ZrSi$_3$O$_8$ in P3m1 by PBEsol -> m$_h$* (harmonic average over directions) 1.681 m₀
Cd3SSeTe in Cm by mBJ -> m$_h$* (harmonic average over directions) 0.407 m₀
ordered In$_{0.75}$Ga$_{0.25}$Se$_{0.75}$S$_{0.25}$ in P3m1 by PBE+D3(BJ) -> m$_h$* (harmonic average over directions) 0.161 m₀
ordered Ga$_{0.8}$Al$_{0.2}$As in Cm, uniaxial strain ∥ [010]: +1% by PW91 -> m$_h$* (harmonic average over directions) 0.067 m₀